## holmium digallide in #191
DFT-r2SCAN results
remark: 4f moments left out
net magnetic moment μ: 0.00 μB/atom